First-principles data

Crystal & Case & Functional & Remark & Result \\
\hline
(20-25) twin boundary in WC-type WC & - & r2SCAN + Landauer transport & this method missed its lab check on pure metals' clean boundaries; a lower structure may exist & RA 17.5 fΩ m²; average electron reflection coefficient 81.5 %; Landauer–Büttiker conductance per unit area 0.04653 ×10¹⁵ S/m² \\
the hcp Ru(0001) / 4 atomic planes of hcp Ti(0001) / hcp Ru(0001) junction & listed from the bottom up, matched at 16:13:16 surface cells, strained by up to 1.5%, each crystal's close-packed rows turned from the last one's by 14° then 14° & LAK + Landauer transport & the same calculation in r2SCAN missed its lab check on sharp joins of pure metals; an idealized interface & RA 1.90 fΩ m²; average electron reflection coefficient 76.2 %; Landauer–Büttiker conductance per unit area 0.4007 ×10¹⁵ S/m² \\
the Σ5 (310)[001] symmetric tilt grain boundary in bcc Nb & - & PBEsol + Landauer transport & the same calculation in r2SCAN missed its lab check & RA 0.512 fΩ m²; average electron reflection coefficient 49.9 %; Landauer–Büttiker conductance per unit area 0.9739 ×10¹⁵ S/m² \\
NiSi (201) twin boundary (MnP type) & - & r2SCAN + Landauer transport & this method missed its lab check on pure metals' clean boundaries & RA 1.23 fΩ m²; average electron reflection coefficient 44.4 %; Landauer–Büttiker conductance per unit area 0.3612 ×10¹⁵ S/m² \\
(11$\bar{2}$1)[1$\bar{1}$00] symmetrical tilt boundary in hexagonal close-packed rhenium & - & LAK + Landauer transport & the same calculation in r2SCAN missed its lab check & RA 1.05 fΩ m²; average electron reflection coefficient 52.8 %; Landauer–Büttiker conductance per unit area 0.5034 ×10¹⁵ S/m² \\
the fcc Ir(001) / 15.2 O atoms per nm² / fcc Ir(001) junction & listed from the bottom up, close-packed rows parallel & LAK + Landauer transport & the same calculation in r2SCAN missed its lab check on sharp joins of pure metals; an idealized interface; a lower structure may exist & RA 1.07 fΩ m²; average electron reflection coefficient 67.9 %; Landauer–Büttiker conductance per unit area 0.6366 ×10¹⁵ S/m² \\
fcc Au (bottom) / fcc Ir (top) interface on (111) planes & stack given from the bottom upwards, 12:13 matched surface cells, coherency strain up to 1.5%, azimuthal misorientation 16° between successive crystals' close-packed rows & LAK + Landauer transport & the same calculation in r2SCAN missed its lab check; an idealized interface & RA 0.678 fΩ m²; electron reflection coefficient R (mean), bottom Au side incidence 23.0 %; electron reflection coefficient R (mean), top Ir side incidence 64.5 %; Landauer–Büttiker conductance per unit area 0.6451 ×10¹⁵ S/m² \\
junction of two fcc Rh(111) electrodes with 7.1 Cl atoms per nm² between them & listed from the bottom up, close-packed rows parallel, the two leads twinned & LAK + Landauer transport & the same calculation in r2SCAN missed its lab check on sharp joins of pure metals; an idealized interface & RA 0.587 fΩ m²; average electron reflection coefficient 56.5 %; Landauer–Büttiker conductance per unit area 0.9633 ×10¹⁵ S/m² \\
Σ33 (441)[1-10] symmetric tilt grain boundary in fcc Ag & - & LAK + Landauer transport & the same calculation in r2SCAN missed its lab check; a lower structure may exist; may depend on the cell's size & RA 0.192 fΩ m²; average electron reflection coefficient 14.7 %; Landauer–Büttiker conductance per unit area 0.7677 ×10¹⁵ S/m² \\
bcc Mo(001) / Ni-terminated CsCl-type NiAl(001) junction & stack given from the bottom upwards, 4:5 matched surface cells, coherency strain up to 0.8%, azimuthal misorientation 27° between successive crystals' close-packed rows & LAK + Landauer transport & the same calculation in r2SCAN missed its lab check on sharp joins of pure metals; an idealized interface & RA 2.35 fΩ m²; electron reflection coefficient R (mean), bottom Mo side incidence 74.2 %; average electron reflection probability on incidence from the upper NiAl 69.3 %; Landauer–Büttiker conductance per unit area 0.3050 ×10¹⁵ S/m² \\
(110)/(110) interface of body-centered cubic molybdenum and CsCl-type OsSi & stack given from the bottom upwards, 11:6 matched surface cells, coherency strain up to 1.4%, azimuthal misorientation 9° between successive crystals' close-packed rows & PBEsol + spin-orbit coupling + Landauer transport & the same calculation in r2SCAN missed its lab check on sharp joins of pure metals; an idealized interface & RA 4.35 fΩ m²; electron reflection coefficient R (mean), bottom Mo side incidence 87.0 %; average electron reflection probability on incidence from the upper OsSi 49.2 %; Landauer–Büttiker conductance per unit area 0.1566 ×10¹⁵ S/m² \\
bcc Mo(110) / MnP-type PtSi(010) junction & stack given from the bottom upwards, 14:3 matched surface cells, coherency strain up to 2.1%, azimuthal misorientation 6° between successive crystals' close-packed rows & PBEsol + spin-orbit coupling + Landauer transport & the same calculation in r2SCAN missed its lab check on sharp joins of pure metals; an idealized interface & RA 2.58 fΩ m²; electron reflection coefficient R (mean), bottom Mo side incidence 79.9 %; average electron reflection probability on incidence from the upper PtSi 41.2 %; Landauer–Büttiker conductance per unit area 0.2342 ×10¹⁵ S/m² \\
Σ11 (554)/(-1-18)[1-10] asymmetric tilt grain boundary in bcc W & - & LAK + Landauer transport & the same calculation in r2SCAN missed its lab check & RA 2.28 fΩ m²; average reflection probability R for electrons incident from the (554) grain 62.3 %; average reflection probability R for electrons incident from the ($\bar{1}$$\bar{1}$8) grain 64.3 %; Landauer–Büttiker conductance per unit area 0.2773 ×10¹⁵ S/m² \\
Σ11 (441)/(-2-25)[1-10] asymmetric tilt grain boundary in fcc Au & - & LAK + Landauer transport & the same calculation in r2SCAN missed its lab check; a lower structure may exist; may depend on the cell's size & RA 0.184 fΩ m²; average reflection probability R for electrons incident from the (441) grain 15.2 %; average reflection probability R for electrons incident from the ($\bar{2}$$\bar{2}$5) grain 12.8 %; Landauer–Büttiker conductance per unit area 0.7613 ×10¹⁵ S/m² \\
Σ11 (332)[1-10] symmetric tilt grain boundary in CsCl-type RhAl & - & PBEsol + Landauer transport & the same calculation in r2SCAN missed its lab check on pure metals' clean boundaries & RA 3.45 fΩ m²; average electron reflection coefficient 59.8 %; Landauer–Büttiker conductance per unit area 0.1733 ×10¹⁵ S/m² \\
hcp Ru(0001) / one sheet of 2H-TaS2 / hcp Ru(0001) junction & bottom→top, matched at 13:9:13 surface cells, ≤ 1.3% strain, relative twists 14° then 14° between adjacent close-packed rows, zigzag edge direction of the sheet & PBEsol + Landauer transport & the same calculation in r2SCAN missed its lab check on sharp joins of pure metals; an idealized interface & RA 5.01 fΩ m²; average electron reflection coefficient 89.3 %; Landauer–Büttiker conductance per unit area 0.1781 ×10¹⁵ S/m² \\
bcc Mo(001)/O (6.7 atoms/nm²)/bcc Mo(001) interface & stack order bottom → top, close-packed rows ∥ & LAK + Landauer transport & the same calculation in r2SCAN missed its lab check on sharp joins of pure metals; an idealized interface & RA 0.530 fΩ m²; average electron reflection coefficient 39.0 %; Landauer–Büttiker conductance per unit area 0.7361 ×10¹⁵ S/m² \\
Σ33 (441)[1-10] symmetric tilt grain boundary in fcc Cu & - & PBEsol + Landauer transport & the same calculation in r2SCAN missed its lab check; a lower structure may exist; may depend on the cell's size & RA 0.214 fΩ m²; average electron reflection coefficient 19.9 %; Landauer–Büttiker conductance per unit area 0.9326 ×10¹⁵ S/m² \\
fcc Cu(111) / 1 atomic plane of bcc Mo(110) / fcc Cu(111) junction & films in order from the bottom, supercell of 10/8/10 surface cells, strained ≤ 1.1% to match, close-packed rows of each film at 6° then 6° to those of the film below, no misorientation between the two leads & PBEsol + Landauer transport & the same calculation in r2SCAN missed its lab check on sharp joins of pure metals; an idealized interface & RA 0.572 fΩ m²; average electron reflection coefficient 38.8 %; Landauer–Büttiker conductance per unit area 0.6786 ×10¹⁵ S/m² \\
(213) twin plane boundary in C11b-phase MoSi$_{2}$ & - & LAK + Landauer transport & the same calculation in r2SCAN missed its lab check on pure metals' clean boundaries; sensitive to the cell, as the crystal has few channels & RA 22.3 fΩ m²; average electron reflection coefficient 72.1 %; Landauer–Büttiker conductance per unit area 0.03233 ×10¹⁵ S/m² \\
B20 CoSi(001) / about 10 Å of melt-quenched TiN / B20 CoSi(001) junction & 3 small samples computed, value for the lowest in energy, bottom layer written first and top layer last, close-packed atomic rows parallel & PBEsol + Landauer transport & the same calculation in r2SCAN missed its lab check on sharp joins of pure metals; a learned potential made the glass; the film is partly ordered; sensitive to the cell, as the crystal has few channels; its magnetic state is unsure & RA 56.3 fΩ m²; average electron reflection coefficient 80.8 %; Landauer–Büttiker conductance per unit area 0.01435 ×10¹⁵ S/m² \\
asymmetric 92° grain boundary (1 1 1)/(-1 5 -4) in C49 ZrSi2 & - & PBEsol + Landauer transport & the same calculation in r2SCAN missed its lab check on pure metals' clean boundaries; a lower structure may exist & RA 4.58 fΩ m²; average reflection probability R for electrons incident from the (1 1 1) grain 60.1 %; average reflection probability R for electrons incident from the ($\bar{1}$ 5 $\bar{4}$) grain 63.6 %; Landauer–Büttiker conductance per unit area 0.1351 ×10¹⁵ S/m² \\
bcc Mo(110) / Al-terminated Cmmm Al2Ti(001) junction & stack given from the bottom upwards, 14:4 matched surface cells, coherency strain up to 2.4%, azimuthal misorientation 5° between successive crystals' close-packed rows & r2SCAN + Landauer transport & this method missed its lab check on sharp joins of pure metals; an idealized interface & RA 3.76 fΩ m²; electron reflection coefficient R (mean), bottom Mo side incidence 84.9 %; average electron reflection probability on incidence from the upper Al$_{2}$Ti 47.2 %; Landauer–Büttiker conductance per unit area 0.1756 ×10¹⁵ S/m² \\
junction of two (0001)-oriented hexagonal close-packed ruthenium crystals separated by 4 atomic planes of (001)-oriented HfN in the sodium chloride structure & layers given from bottom to top, coincidence supercell of 5:3:5 surface cells, strain ≤ 2.3%, close-packed directions rotated by 14° then 14° from one crystal to the next & r2SCAN + Landauer transport & this method missed its lab check on sharp joins of pure metals; an idealized interface & RA 3.35 fΩ m²; average electron reflection coefficient 85.1 %; Landauer–Büttiker conductance per unit area 0.2537 ×10¹⁵ S/m² \\